Compound	Method	log10 of the specific contact resistivity in Ω·cm²
a-Ti₀.₅₀Si₀.₅₀/Si (contact sample 23, dopant: B_Si, plane 2, site 1, NN: 4 Si)	a tunnelling model on r²SCAN (VASP, relaxed)	-9.09
In impurity occupying Si site 1 in the amorphous Ti₀.₅₀Si₀.₅₀ contact film on Si (sample 16, neighbouring atoms: 4 Ti and 2 Si)	a tunnelling model on r²SCAN (VASP, relaxed, spin orbit: False)	-9.06
As dopant occupying Si site 1 in layer 4 of an amorphous Ti₀.₅₀(Si,Ge)0.50 contact to Si₀.₅Ge₀.₅ (1 Ge and 3 Si nearest neighbors, sample 2)	a tunnelling model on HSE06 + SOC	-9.42
Ga dopant occupying Si site 1 in layer 3 of an amorphous Ti₀.₅₀(Si,Ge)0.50 contact to Si₀.₅Ge₀.₅ (2 Ge and 2 Si nearest neighbors, sample 3)	a tunnelling model on r²SCAN (VASP, relaxed)	-9.21
As for Si in plane 2 (site 1, with 4 Si as neighbours) at a contact of amorphous Ti0.33Si0.67 on Si, sample 2	a tunnelling model on HSE06 + SOC	-9.19
Se impurity occupying Si site 7 in the amorphous Ti₀.₅₀Si₀.₅₀ contact film on Si (sample 8, neighbouring atoms: 6 Ti and 2 Si)	a tunnelling model on r²SCAN (VASP, relaxed)	-9.22